DFT results

## amorphous SiO2/HfO2 stack with an oxide layer whose cations are 75% radium and 25% zirconium
r2SCAN meta-GGA results
remark: a learned potential made the glass
threshold-voltage change (ΔVTH): -0.770 V
increase in stack thickness: 3.45 angstrom
excess energy per cation over the crystalline oxide: -0.971 eV

## amorphous SiO2/HfO2 stack with an oxide layer whose cations are 50% dysprosium and 50% tin
r2SCAN meta-GGA results
remark: a learned potential made the glass
threshold-voltage change (ΔVTH): -0.231 V
increase in stack thickness: 2.62 angstrom
excess energy per cation over the crystalline oxide: 0.300 eV

## amorphous SiO2/HfO2 stack with an oxide layer whose cations are 75% zirconium and 25% lanthanum
r2SCAN meta-GGA results
remark: a learned potential made the glass
threshold-voltage change (ΔVTH): -0.254 V
increase in stack thickness: 2.72 angstrom
excess energy per cation over the crystalline oxide: 0.102 eV

## amorphous SiO2/HfO2 stack with an oxide layer whose cations are 75% barium and 25% strontium
r2SCAN meta-GGA results
remark: a learned potential made the glass
threshold-voltage change (ΔVTH): -1.37 V
increase in stack thickness: 2.96 angstrom
excess energy per cation over the crystalline oxide: -1.36 eV

## amorphous SiO2/HfO2 stack with an oxide layer whose cations are 75% zirconium and 25% sodium
r2SCAN meta-GGA results
remark: a learned potential made the glass
threshold-voltage change (ΔVTH): -0.462 V
increase in stack thickness: 2.40 angstrom
excess energy per cation over the crystalline oxide: -0.113 eV

## amorphous SiO2/HfO2 stack with an oxide layer whose cations are 75% zirconium and 25% cerium
r2SCAN meta-GGA results
remark: a learned potential made the glass
threshold-voltage change (ΔVTH): -0.289 V
increase in stack thickness: 2.74 angstrom
excess energy per cation over the crystalline oxide: 0.394 eV

## amorphous SiO2/HfO2 stack with an oxide layer whose cations are 75% tantalum and 25% rubidium
r2SCAN meta-GGA results
remark: a learned potential made the glass
threshold-voltage change (ΔVTH): -0.812 V
increase in stack thickness: 3.21 angstrom
excess energy per cation over the crystalline oxide: -0.549 eV

## amorphous SiO2/HfO2 stack with an oxide layer whose cations are 50% barium and 50% dysprosium
r2SCAN meta-GGA results
remark: a learned potential made the glass
threshold-voltage change (ΔVTH): -0.980 V
increase in stack thickness: 2.80 angstrom
excess energy per cation over the crystalline oxide: -0.882 eV